First-principles data

Bi$_{2}$Pd (space group Fm$\bar{3}$m), (110) facet, 9.5 Å film; PET-MAD-S 1.6 (machine-learned potential); surface formation energy 0.4 J m⁻²
TaNbNi$_{2}$Si$_{2}$ (space group Pmn2$_{1}$); PBEsol; ΔE$_{f}$ -0.8 eV per atom
V$_{5}$S$_{8}$ (pentavanadium octasulfide) (space group C2/m), silver substitutional on vanadium (site 3 of 3), 1 in 10; MACE-MPA-0 (machine-learned potential); substitutional energy 3.4 eV
HfTiGe (space group P31m), neutral germanium vacancy (next to 3 Hf and 6 Ti), 27-atom cell; PBEsol; density of states N(E) averaged over approximately E$_{F}$ ± 0.4 eV 0.749 states/eV per atom
MgZnAl (space group P$\bar{6}$2m); PET-OMAD-S (machine-learned potential); Hill-averaged shear modulus G$_{H}$ 26.59 GPa; Young's modulus (Voigt–Reuss–Hill average) 69.71 GPa; elastic tensor component C$_{11}$ 95.43 GPa; elastic tensor component C$_{12}$ 45.17 GPa; elastic tensor component C$_{13}$ 45.73 GPa; elastic tensor component C$_{33}$ 88.70 GPa
Au8Ag2InSn (space group C2/m); PET-MAD-S 1.6 (machine-learned potential); Hill-averaged shear modulus G$_{H}$ 11.28 GPa; Young's modulus (Voigt–Reuss–Hill average) 32.63 GPa; maximum phonon frequency at Γ (simulation cell) 137.1 1/cm; E$_{mix}$ (ref. Au$_{4}$AgIn and Au$_{4}$AgSn, both C2/m) 0.208 meV per atom; Poisson's ratio from the Hill-averaged bulk and shear moduli 0.446; speed of sound (longitudinal, polycrystalline) 2.764 km s⁻¹
Sn$_{3}$S$_{2}$Se$_{4}$, neutral selenium-on-tin antisite (next to 4 S and 2 Se) in a sheet, 27-atom cell; HSE06; electron affinity χ 4.8 eV
NiAl$_{3}$ (nickel trialuminide) (space group Pmmm), zinc substitutional on aluminum (next to 10 Al and 2 Ni), 1 in 24; r2SCAN; lattice constant a 2.772 Å; cell length b 3.603 Å; cell length c 5.477 Å; mean dopant–neighbour distance over the 12 closest atoms 2.713 Å; relative change in volume per atom -0.674 %
Li4Pt3Si (space group R32), Sn substituting for Si, 1 in 4; PBEsol; density of states N(E) averaged over approximately E$_{F}$ ± 0.4 eV 0.269 states/eV per atom
CoNi3Cu2 (space group Pmn21), (100) surface, 7.4 Å film; PBEsol; magnetic moment per atom 0.6 μB/atom
CdAs$_{2}$ (cadmium diarsenide) (space group I4$_{1}$22); DSH; calculated largest eigenvalue gap in the neighborhood of the Fermi level 0.948 eV; calculated E$_{gap}$ (HOMO-LUMO) 0.948 eV; vs lab value: band gap = 1.0 eV (tetragonal)
CuBiHfS$_{4}$ (space group Imma), neutral sulfur self-interstitial, 28-atom cell, from the pure elements; PBEsol; ΔE$_{f}$ 1.2 eV